Simulation summary

Formula  Symmetry  System  Method  Result
thallium indium gallium telluride (Tl2In2Ga2Te9)  P-4  temperature: 600, bands: hse06, carriers: electrons, doping: 19  AMSET without the carriers' screening of phonons (r2SCAN's bands fitted to HSE06's, with spin-orbit coupling)  AMSET electron drift mobility at T = 600 K 35 cm² V⁻¹ s⁻¹; AMSET-calculated n-type mobility at 600 K along the axis with the second-highest mobility 32 cm² V⁻¹ s⁻¹; POP share of the total electron scattering rate at 600 K (pure crystal) 98 %; inverse electron lifetime due to polar phonons in the impurity-free crystal at 600 K 165.2 per ps; AMSET carrier mobility at an n-type doping level of 10¹⁹ cm⁻³ and T = 600 K 32 cm² V⁻¹ s⁻¹; n-type electrical conductivity from AMSET at a carrier density of 10¹⁹ cm⁻³ and T = 600 K 51 S/cm
Si2Te3  P6122  -  AMSET without the carriers' screening of phonons (r2SCAN's bands fitted to HSE06's, with spin-orbit coupling)  AMSET electron drift mobility at T = 600 K 20 cm² V⁻¹ s⁻¹; Seebeck coefficient calculated with AMSET at 600 K and an electron concentration of 10¹⁹ cm⁻³ -448 uV/K; AMSET-calculated n-type mobility at 600 K along the axis with the second-highest mobility 19 cm² V⁻¹ s⁻¹; inverse electron lifetime due to polar phonons in the impurity-free crystal at 600 K 48.3 per ps; POP share of the total electron scattering rate at 600 K (pure crystal) 85 %; n-type electrical conductivity from AMSET at a carrier density of 10¹⁹ cm⁻³ and T = 600 K 19 S/cm
barium magnesium mercury antimonide (BaMgHgSb2)  Pnma  temperature: 600, bands: hse06, carriers: electrons, doping: 19  AMSET without the carriers' screening of phonons (r2SCAN's bands fitted to HSE06's, with spin-orbit coupling)  AMSET electron drift mobility at T = 600 K 51 cm² V⁻¹ s⁻¹; AMSET-calculated n-type mobility at 600 K along the axis with the second-highest mobility 40 cm² V⁻¹ s⁻¹; POP share of the total electron scattering rate at 600 K (pure crystal) 95 %; inverse electron lifetime due to polar phonons in the impurity-free crystal at 600 K 114.0 per ps; AMSET carrier mobility at an n-type doping level of 10¹⁹ cm⁻³ and T = 600 K 48 cm² V⁻¹ s⁻¹; n-type electrical conductivity from AMSET at a carrier density of 10¹⁹ cm⁻³ and T = 600 K 78 S/cm
barium bismuth telluride (Ba4Bi2Te)  I-42d  temperature: 600, bands: hse06, carriers: electrons, doping: 19  AMSET without the carriers' screening of phonons (r2SCAN's bands fitted to HSE06's, with spin-orbit coupling)  AMSET electron drift mobility at T = 600 K 6 cm² V⁻¹ s⁻¹; AMSET-calculated n-type mobility at 600 K along the axis with the second-highest mobility 5 cm² V⁻¹ s⁻¹; POP share of the total electron scattering rate at 600 K (pure crystal) 97 %; inverse electron lifetime due to polar phonons in the impurity-free crystal at 600 K 286.5 per ps; AMSET carrier mobility at an n-type doping level of 10¹⁹ cm⁻³ and T = 600 K 5 cm² V⁻¹ s⁻¹; n-type electrical conductivity from AMSET at a carrier density of 10¹⁹ cm⁻³ and T = 600 K 9 S/cm